First-principles data

compound  system  method  remark  result
Cl⁻ formation from gaseous ZrCl4(NH3) by electron-induced ion-pair dissociation, leaving ZrCl3(NH3)⁺  -  B2GP-PLYP-D3(BJ)//ωB97X-D3(BJ)  not checked against measurements  reaction threshold energy from thermochemistry at 0 K 7.48 eV
gaseous CMe4  name: neopentane  binary-encounter-Bethe (BEB) theory on Hartree-Fock orbitals with an ωB97M-V threshold  not checked against measurements  electron-impact ionisation rate coefficient for Maxwellian electrons at kT = 2 eV 2.1e-16 m³/s; electron-impact ionisation rate coefficient for Maxwellian electrons at kT = 3 eV 2.1e-15 m³/s; electron-impact ionisation rate coefficient for Maxwellian electrons at kT = 5 eV 1.6e-14 m³/s; electron-impact ionisation rate coefficient for Maxwellian electrons at kT = 10 eV 9e-14 m³/s
O-site vacancy in 1:2 In:Zn amorphous oxide (cation atomic ratio)  -  HISS  a learned potential made the glass; leaves out levels buried in the valence band; some of its traps are shallow in r2SCAN, and may ionise in a larger cell  inter-site standard deviation of the occupied defect-state Kohn-Sham eigenvalue, charge 0 0.48 eV
Al–Cl bond cleavage in Al(CH3CH(CH2)CH3)2Cl* to give Al(CH3CH(CH2)CH3)2* and Cl* on the Al-terminated (110) surface of Al3Ta  -  RPBE//rev-vdW-DF2  a pose with a barely broken bond is lower  E_a from the adsorbed reactant 0.32 eV